First-principles data

r²SCAN run on ordered Mg2PdGa0.5Al0.5(11-20) surface in P-6m2, No. 187, 8.8 Å film finished: work function φ = 4.23 eV
HISS run on Ru2CoCuAl2 in P4/mmm, (101) surface, 8.3 Å film finished: work function φ = 4.20 eV